We ran PBEsol ΔSCF on r2SCAN geometries on Hf on Mg's site in MgO (space group Fm-3m) (charge +2, atom: O with 1 Hf at 2.08 Å and 5 Mg at 2.17 Å, 2.1 Å from the defect) (remark: such values missed their lab check) and found that its O 1s core-level shift (CLS) referenced to the ideal bulk crystal is 1.49 eV.
When a Ga atom (with a share of the trapped electrons; neighbours O at 1.89, 1.98 and 2.07 Å; nearest metal Ga at 2.64 Å; 1.42 Å from the defect) at an O vacancy (charge 0; the missing O was bonded to 3 Ga; nearest metals Ga at 1.4 Å, Ga at 1.6 Å, Ga at 2.3 Å, Zn at 3.2 Å and Ga at 3.3 Å) in amorphous oxide of Ga and Zn in the atomic ratio 2:1 is calculated with r2SCAN meta-GGA (remark: not checked against measurements; a learned potential made the glass; with the core hole its sign may differ), the initial-state Ga 1s core-level shift (CLS) from the mean Ga binding energy in the defect-free film is 0.39 eV and the initial-state Ga 1s core-level binding energy shift relative to the same atom in the defect-free structure is 0.09 eV.
We ran r2SCAN meta-GGA on Ni on Hf's site in monoclinic HfO2 (space group P21/c) (in its lowest form at each charge) (remark: the spin is unsure; the supercell may bias an open shell's anisotropy; not checked against measurements) and found that its slope of the defect formation energy versus biaxial strain in the (001) plane (tensile positive) for charge state 0 is 111 meV/% and its slope of defect formation energy vs. axial tensile strain, uniaxial stress in the [100] direction, q = 0 is -7 meV/%.
We ran rev-vdW-DF2 on solid W(dmamp)2(NtBu)2 (2 formula units per primitive cell of the P-1 molecular crystal) (remark: this method missed its lab check on differences between like compounds; this functional's sublimation energies depend on the pseudopotentials) and found that its sublimation energy at 0 K without ZPE is 132.0 kJ/mol, its ΔH_sub(298 K) is 128.2 kJ/mol, its cohesive energy of the crystal relative to unrelaxed molecules is 144.8 kJ/mol and its molecular relaxation energy (gas-phase minimum minus isolated molecule at its crystal geometry) is -12.8 kJ/mol.
We ran harmonic transition-state theory on optB88-vdW//rev-vdW-DF2 on the reaction Rh(CH2CHCH2)3* → Rh(CH2CHCH2)2* + CH2CHCH2* on Rh(111) precovered with 12.7 H per nm² (1.57 nm² cell) (remark: the same calculation in rev-vdW-DF2 missed its lab check on clean surfaces' barriers; DFT didn't follow the whole path; may be too fast, as any rise to the separated fragments isn't counted) and found that its base-10 logarithm of the forward reaction rate constant in s⁻¹ at 200 °C is 10.8, its base-10 logarithm of the forward reaction rate constant in s⁻¹ at 300 °C is 11.0 and its base-10 logarithm of the forward reaction rate constant in s⁻¹ at 400 °C is 11.2.
We ran r2SCAN+rVV10 on the reaction [C2H5O]* + Hf(NEtMe)4 → NEtMe* + [C2H5O]Hf(NEtMe)3 (Hf(NEtMe)4 = tetrakis(ethylmethylamido)hafnium) at a full inhibitor layer of ethanol (bound by EtOH → C2H5O* + ½ H2; 4.7 per nm²), less one molecule per cell, on bare Cu(111) surface (lateral cell area: 1.48 nm²) and found that its qB(reacting Cu, TS) from Bader charge analysis is 0.24 e, its qB(reacting O, TS) from Bader charge analysis is -1.25 e, its qB(reacting Hf, TS) from Bader charge analysis is 2.47 e and its qB(reacting N, TS) from Bader charge analysis is -1.09 e.
When randomly placed Pt atoms on Si sites in PtSi (space group Pnma) (6.0 per 100 lattice sites, or 12% of the Si sites) is calculated with LDA on PBEsol geometries (remark: the perfect host distorts too; a cell changed shape, which a film might not allow), the N(EF) is 0.29 states/(eV atom).
We ran r2SCAN+rVV10 on antipolar orthorhombic (Pbca) ZrO2 with Yb on 6.25% of the cation sites and compensating vacancies on 1.56% of the O sites (stress-free, one quasi-random Zr30Yb2O63 cell) and found that its Yb effective coordination number is 6.4, its mean bond length around Yb is 2.230 Å, its Zr effective coordination number is 6.7, its mean bond length around Zr is 2.147 Å, its O effective coordination number is 3.4 and its mean bond length around O is 2.149 Å.
When the reaction IrCp(CO)* → Ir(CO)* + (Cp)* on Si-terminated IrSi(011) (axes b < a < c) is calculated with r2SCAN+rVV10//rev-vdW-DF2 (remark: this method puts whole depositions too far uphill), the ΔEr (each adsorbed species calculated separately) is -0.15 eV.
When surface-bound CH3NC(CH2)NCH3 on silicon-terminated CoSi2(111) is calculated with rev-vdW-DF2, the sum of net atomic Bader charges over the adsorbate is -1.29 e, the change in work function due to adsorption of one adsorbate per 1.12 nm² is -0.82 eV and the maximum harmonic vibrational wavenumber of the adsorbate is 3169 cm-1.
When randomly distributed B interstitials in Ti (space group P6_3/mmc) (concentration of 6.2 per 100 host sites) is calculated with LDA on PBEsol geometries, the N(EF) is 1.0 states/(eV atom).
We ran B2GP-PLYP-D3(BJ)//ωB97X-D3(BJ) on the gas-phase ion-pair formation e⁻ + BCl(OMe) → B(OMe)⁺ + Cl⁻ + e⁻ (remark: not checked against measurements) and found that its 0 K thermochemical limit for the reaction is 8.48 eV.
We ran B2GP-PLYP-D3(BJ)//ωB97X-D3(BJ) on gaseous WBr3 (name: tungsten tribromide) (remark: not checked against measurements) and found that its vertical ionization potential is 7.97 eV, its electron affinity at the fixed neutral geometry is 1.55 eV, its AEA is 1.95 eV and its vertical detachment energy of the anion is 2.55 eV.
When the first intermediate in the aqueous cleavage of the B-O bond of B(OH)2-OSi(OH)3 (a cluster model of borosilicate glass) by water (helped by F⁻) (3 further explicit waters, etchant at 1 mol/L, associative path; at this point: adduct) is calculated with ωB97M-V/SMD//B3LYP-D4, the WBI of the B–O bond to the leaving group is 0.77, the intrinsic atomic orbital partial charge on the central boron atom is 0.89 e and the q_IAO(leaving O) is -0.90 e.
When Si–N bond cleavage in SiF3-N(SiH3)2 (a silicon nitride cluster model) by HF2⁻ with NH4⁺ in aqueous solution (3 extra explicit H2O, [preassociated etchant] = 1 M, associative mechanism) is calculated with ωB97M-V/C-PCM//B3LYP-D4 (remark: this method missed its lab check; rough, as its top isn't a saddle; ωB97M-V's Si-N barriers are far below those from measured etch rates), the Δ‡G at 25 °C (greatest increase from the reactants or any preceding local minimum) is 35.2 kJ/mol and the decadic logarithm of the Eyring–Polanyi rate per bond in s⁻¹ at 25 °C with the pre-formed etchant complex at 1 mol dm⁻³ is 6.6.
We ran r2SCAN meta-GGA on Mo on W's site in amorphous Ru46W28N26 (mean over sites) (remark: a learned potential made the glass) and found that its QB(Mo) is 1.22 e, its VB(Mo) is 12.8 Å^3, its magnetic moment of the molybdenum atom, m(Mo) is 0.0 μ_B and its nearest-neighbour distance from Mo is 2.02 Å.
We ran transition-state theory on HSE06-D3(BJ)//r2SCAN+rVV10 on the reaction N-H* + WF6 → N-WF5* + HF on non-crystalline Si3N4 with 4.3 surface NH2 and 4.3 surface NH per square nanometer (10 Pa gas pressure, 1.16 nm² cell) (remark: r2SCAN+rVV10 missed its lab check on sticking probabilities; its edge-sharing tetrahedra may be unusually reactive; one patch of a glass that a learned potential made; the adsorbed molecule has a nearly broken bond; the saddle may be that of another motion; the slab has a lower form) and found that its common logarithm of the net per-site reaction rate in s⁻¹ at 150 °C, competition from other reactions ignored is 4.2, its common logarithm of the net per-site reaction rate in s⁻¹ at 250 °C, competition from other reactions ignored is 4.1, its common logarithm of the net per-site reaction rate in s⁻¹ at 350 °C, competition from other reactions ignored is 4.1 and its common logarithm of the net per-site reaction rate in s⁻¹ at 450 °C, competition from other reactions ignored is 4.0.
We ran r2SCAN meta-GGA on vacancy-assisted diffusion of substitutional Al on Y sites in cubic Y2O3 (space group Ia-3) (path: the lowest for long-range travel, charge -3) (remark: a rival form or path lies close; not checked against measurements) and found that its migration barrier at a hydrostatic volumetric strain of -1.5% is 2.303 eV, its migration barrier at a hydrostatic volumetric strain of +1.5% is 2.129 eV, its Em at -2% biaxial (001) in-plane strain, most favourable orientation is 2.201 eV, its Em at +2% biaxial (001) in-plane strain, most favourable orientation is 2.107 eV, its minimum hopping barrier among orientations at ε = -1% under uniaxial stress σ ∥ [110] is 2.209 eV and its minimum hopping barrier among orientations at ε = +1% under uniaxial stress σ ∥ [110] is 2.281 eV.
We ran r2SCAN meta-GGA on an O atom (bonded to 3 In and 1 Ga; 3.52 Å from the defect) at interstitial H (charge -1; as a hydroxyl; nearest metals In at 2.4 Å, In at 2.5 Å, In at 2.6 Å, Ga at 2.9 Å and In at 2.9 Å) in amorphous oxide of In and Ga in the atomic ratio 3:1 (remark: such values missed their lab check; a learned potential made the glass; it may ionize in a larger cell; metals trap two of the electrons, and in HSE06 such forms are almost never as stable as charge +1; the sign means little, as η is near 1) and found that its ¹⁷O QCC (C_Q) is 1.92 MHz and its electric field gradient asymmetry parameter is 0.98.
When a Si atom (bonded to 1 H at 1.48 Å, 1 O at 1.76 Å and 2 Si at 2.30 to 2.39 Å; bonded to the added H; 1.8 Å into the Si from the interface) at interstitial H (charge +1; 0.9 Å into the Si from the interface) in a stack of Si4O5N2/Si(001) is calculated with HSE06 ΔSCF (remark: atoms' shifts narrowly missed their lab check; one small model of the interface; the frozen core made Si's shifts 12% too large in test molecules), the Si 2p core-level shift relative to the mean binding energy inside defect-free Si is 1.36 eV.
When BH2OCH(CH2N(CH3)2)(CH3) adsorbed on Ni(111) is calculated with r2SCAN+rVV10//rev-vdW-DF2 (remark: the same calculation in rev-vdW-DF2 missed its lab check), the binding energy to the surface (negative if bound) is -2.09 eV and the formation energy relative to BH3(g), H2O(g), CH4(g), NH3(g) and H2(g) is 1.08 eV.
When the aqueous cleavage of the Si-O bond of Si(OSiH3)3-OH (a cluster model of SiO2) by HF with H3O⁺ (3 further explicit waters, etchant at 1 mol/L, its parts already together, associative path) is calculated with PBE0-D3(BJ)/SMD//B3LYP-D4 (remark: this method missed its lab check; the change with temperature is unreliable), the decadic logarithm of the Eyring–Polanyi rate per bond in s⁻¹ at 80 °C with the pre-formed etchant complex at 1 mol dm⁻³ is -0.4.
We ran PBE0-D3(BJ)//ωB97X-D3(BJ) on the AlHF2···Al(CH3)2F product complex formed by gas-phase ligand exchange between AlF3 and AlH(CH3)2 (multiplicity = 1) (remark: not checked against measurements) and found that its 298 K enthalpy referenced to the isolated reactants is -217.4 kJ/mol.
We ran RPBE//rev-vdW-DF2 on an adlayer of CH3CH(CH2)CH3 on the Al termination of RuAl(100) (simulation cell of 1.07 nm² in the surface plane) (remark: not checked against measurements) and found that its integral formation energy per adsorbate at 0.9 nm⁻², CH4(g)/H2(g) references is 2.91 eV, its integral formation energy per adsorbate at 1.9 nm⁻², CH4(g)/H2(g) references is 2.92 eV, its integral formation energy per adsorbate at 2.8 nm⁻², CH4(g)/H2(g) references is 2.94 eV, its integral formation energy per adsorbate at 3.7 nm⁻², CH4(g)/H2(g) references is 3.08 eV, its integral formation energy per adsorbate at 4.7 nm⁻², CH4(g)/H2(g) references is 3.57 eV and its integral formation energy per adsorbate at 5.6 nm⁻², CH4(g)/H2(g) references is 4.15 eV.